DFT results

| crystal | space group | system | functional | formation enthalpy [eV/atom] |
|---|---|---|---|---|
| Ta2Co3Ge | P63/mmc | - | r2SCAN meta-GGA | -0.23 |
| cesium hafnium vanadium oxide (CsHfVO5) | Pna21, #33 | - | r2SCAN meta-GGA | -3.01 |
| AgAl$_{2}$CuSe$_{4}$ | I-42m | - | r2SCAN meta-GGA | -0.71 |
| As$_{6}$Sn$_{5}$ | R-3m | no spin | r2SCAN meta-GGA | -0.01 |